We ran DFT-r2SCAN on AgCr₂Se₃Cl (Ima2) and found that its highest magnetic moment on any atom is 3.01 μB, its Js is 0.46 T and its E(lowest non-FM order) − E(FM) is 36 meV per magnetic atom.
When CsMo₂Br₆Cl (I4₁/amd) is calculated with r²SCAN+U+rVV10, the highest magnetic moment on any atom is 2.19 μB, the Js is 0.00 T and the E(lowest non-FM order) − E(FM) is -28 meV per magnetic atom.
When CuNiO₂ (I4₁/amd) is calculated with DFT-r2SCAN, the highest magnetic moment on any atom is 1.57 μB, the Js is 0.00 T and the E(lowest non-FM order) − E(FM) is -85 meV per magnetic atom.
We ran r²SCAN+U+rVV10 on CrSbO₄ (I4₁md) and found that its highest magnetic moment on any atom is 2.40 μB, its Js is 0.00 T and its E(lowest non-FM order) − E(FM) is -9 meV per magnetic atom.
We ran DFT-r2SCAN on Mn₃Al (I4/mmm) and found that its highest magnetic moment on any atom is 3.61 μB, its Js is 0.44 T, its magnitude of the spin polarisation P at the Fermi energy is 79 % and its E(lowest non-FM order) − E(FM) is -146.1 meV per magnetic atom.
When Cs4Sb2Br3Cl9 (R3m) is calculated with HSEsol, the highest magnetic moment on any atom is 0.19 μB and the Js is 0.02 T.
When GdMg₈Ag (C2/m) is calculated with DFT-r2SCAN, the highest magnetic moment on any atom is 7.39 μB, the Js is 0.00 T, the magnitude of the spin polarisation P at the Fermi energy is 0.0 % and the E(lowest non-FM order) − E(FM) is -7 meV per magnetic atom.
When CaNi₅ (P6₃mc) is calculated with DFT-r2SCAN, the highest magnetic moment on any atom is 0.86 μB, the Js is 0.39 T, the magnitude of the spin polarisation P at the Fermi energy is 60 % and the E(lowest non-FM order) − E(FM) is 23 meV per magnetic atom.
When CuSiO₃ (Pmma) is calculated with DFT-PBE, the highest magnetic moment on any atom is 0.62 μB, the Js is 0.00 T and the E(lowest non-FM order) − E(FM) is -28 meV per magnetic atom.
When AgNiF₄ (P2/c) is calculated with r²SCAN+U (remark: the magnetic order is undecided), the highest magnetic moment on any atom is 1.70 μB, the Js is 0.00 T and the E(lowest non-FM order) − E(FM) is 0.0 meV per magnetic atom.
We ran r²SCAN+rVV10 on Fe4Br2Cl13 (P1) and found that its highest magnetic moment on any atom is 3.97 μB, its Js is 0.00 T, its magnitude of the spin polarisation P at the Fermi energy is 0.0 % and its E(lowest non-FM order) − E(FM) is -4 meV per magnetic atom.
We ran r²SCAN+U+rVV10 on MnO(OH) (Pna2₁) (remark: the magnetic order is undecided) and found that its highest magnetic moment on any atom is 3.41 μB, its Js is 1.26 T and its E(lowest non-FM order) − E(FM) is 1 meV per magnetic atom.